Calculated properties

r2SCAN+D3(BJ) gives the (10-11) surface of Ca4Ag2Ga (R-3m) (8.8 Å film) a surface energy γ of 0.83 J/m2. PET-OMAD-S (machine-learned potential) predicts that a (101)-oriented AgAl<sub>3</sub> surface (#129) (11.3 Å film) has a surface energy γ of 1.04 J/m2. DFT (PBEsol) predicts that a (001)-oriented SrNiGe<sub>2</sub> surface (#63) (8.3 Å film) has a surface energy γ of 1.03 J/m2. DFT (PBEsol) predicts that a (101)-oriented MgPd<sub>5</sub>Al<sub>4</sub> surface (#123) (8.9 Å film) has a surface energy γ of 1.92 J/m2. r2SCAN+SOC predicts that the (010) surface of Ca2PdCuAl4 (Amm2) (10.4 Å film) (remark: doubtful: it includes the strain energy of another functional's geometry) has a surface energy γ of 1.32 J/m2. r2SCAN meta-GGA predicts that a (110)-oriented Hf<sub>8</sub>Al surface (#139) (13.2 Å film) has a surface energy γ of 2.03 J/m2. PBEsol+U predicts that a (001)-oriented perovskite manganese(II) titanate surface (10.2 Å film) (remark: not the ground state; doubtful: it includes the strain energy of another functional's geometry) has a surface energy γ of 1.33 J/m2. HSE03+SOC predicts that a (100)-oriented Ti<sub>2</sub>TaGe<sub>2</sub> surface (#127) (6.8 Å film) (remark: doubtful: it includes the strain energy of another functional's geometry) has a surface energy γ of 2.52 J/m2. HSE06 hybrid DFT predicts that a (001)-oriented PtAg<sub>2</sub> surface (#10) (12.3 Å film) (remark: doubtful: it includes the strain energy of another functional's geometry) has a surface energy γ of 1.13 J/m2. DFT (PBEsol) predicts that the (001) surface of Pd5S2 (C2/c) (5.3 Å film) has a surface energy γ of 0.88 J/m2. DFT-LDA predicts that a (010)-oriented CdHg<sub>4</sub>S<sub>5</sub> surface (#8) (4.2 Å film) (remark: doubtful: it includes the strain energy of another functional's geometry) has a surface energy γ of 0.39 J/m2. SCAN+rVV10 gives the (100) surface of FePt2Ga (I4/mmm) (3.9 Å film) (remark: doubtful: it includes the strain energy of another functional's geometry) a surface energy γ of 2.16 J/m2.